With r2SCAN+rVV10, we obtain for monoclinic Cu(HSeO3)2·2H2O [P21/c] an rms displacement of Cu along the a axis at 298 K of 0.114 Å, a root-mean-square displacement of copper atoms along b at 298 K of 0.124 Å, a root-mean-square displacement of copper along the c axis at 298 K of 0.092 Å, an rms displacement of H along the a axis at 298 K of 0.184 Å, a root-mean-square displacement of hydrogen atoms along b at 298 K of 0.182 Å and a root-mean-square displacement of hydrogen along the c axis at 298 K of 0.169 Å.

Experiment gives Mg2Al4Si5O18 (Cccm) a thermal conductivity of 3.22 W/(m K) (cordierite). Calculations on orthorhombic Mg2Al4Si5O18 [Cccm] (T = 300 K) with r2SCAN yield a κ_L of 6.9 W/(m·K), a lattice thermal conductivity without isotope scattering of 6.9 W/(m·K), a lattice thermal conductivity κ_L for 100 nm grains of 4.1 W/(m·K), a phononic thermal diffusivity of 3.6 mm²/s, a C_V of 1.94 MJ/(m³ K) and a C_v-weighted anharmonic phonon linewidth as % of frequency of 1.4.

With r2SCAN, we obtain for BaB2O4 [R-3c] a root-mean-square displacement of barium along the c axis at 298 K of 0.126 Å, a u_rms of Ba perpendicular to c at 298 K of 0.103 Å, a root-mean-square displacement of boron along the c axis at 298 K of 0.142 Å, a u_rms of B perpendicular to c at 298 K of 0.095 Å, a root-mean-square displacement of oxygen along the c axis at 298 K of 0.177 Å and a u_rms of O perpendicular to c at 298 K of 0.100 Å.

With r2SCAN, we obtain for triclinic CdAl2SeS3 [P1] (T = 300 K) a κ_L of 6.4 W/(m·K), a lattice thermal conductivity without isotope scattering of 6.5 W/(m·K), a lattice thermal conductivity κ_L for 100 nm grains of 2.8 W/(m·K), a phononic thermal diffusivity of 4.1 mm²/s, a C_V of 1.54 MJ/(m³ K) and a C_v-weighted anharmonic phonon linewidth as % of frequency of 1.3.